{"formula": "tetragonal Ba2ZrTiO6", "sg": "P4mm, #99", "xc": "PBEsol", "remark": "without LO-TO splitting", "highest zone-center phonon frequency [cm⁻¹]": 747}